Simulation summary

[r2SCAN meta-GGA] Cu1 Gd2 O4 (100) surface [Cmce], terminated by half a layer of CuO2, with Gd beneath: moment within spheres of topmost atoms (Cu) = 0.42 μB, moment within spheres of topmost atoms (Gd) = 6.83 μB
[r2SCAN meta-GGA] cementite-type Co3C (100) surface, Co-terminated, with C beneath: moment within spheres of topmost atoms (Co) = 1.71 μB